compound  case  functional  shortest interfacial C-Ir bond, adsorbate C to substrate Ir [angstrom]
pyridine on clean Ir(111)  undissociated, 0.98 molecules/nm²  rev-vdW-DF2  2.19